Calculated properties

[r2SCAN] Ba2LaO3 (Immm): r2SCAN resistivity of a square wire of width 8 nm at 300 K, including any spin-orbit correction = 51.1 μΩ·cm, τ_Drude (300 K, r2SCAN, SOC-corrected where applicable) = 9.4 fs, phonon-limited resistivity at 77 K from the Ziman formula (r2SCAN, including any spin-orbit correction) = 4.50 μΩ·cm, r2SCAN plasma frequency = 3.90 eV, relative increase in electron-phonon resistivity with temperature at 300 K in r²SCAN (spin-orbit correction included, if any) = 0.381 % per K, ratio of worst-direction to best-direction resistivity in r2SCAN, after any SOC correction = 1.37
[HSE06] wolframite-type MgWO4 (P2/c): lattice thermal conductivity along the a axis at 300 K from the Boltzmann transport equation with HSE06 = 6.07 W/m·K, κL along b at 300 K (BTE, HSE06) = 4.48 W/m·K, phonon thermal conductivity along c at 300 K from Boltzmann transport calculations with the HSE06 hybrid functional = 8.91 W/m·K, phonon mean free path at 50% cumulative lattice thermal conductivity at 300 K (BTE, HSE06) = 24.3 nm, HSE06-BTE average κ_lat at 300 K with no isotope scattering = 6.55 W/m·K, τ_4ph⁻¹/τ_tot⁻¹ for heat-carrying phonons at T = 300 K (HSE06, Boltzmann equation) = 4.7 %
[r2SCAN] In4AsP3 (I-42m): volume per atom = 26.4 Å^3/atom
[HSE06] BaSe2S (P2_1): theoretical smallest valence-to-conduction band separation at the same k-point = 2.11 eV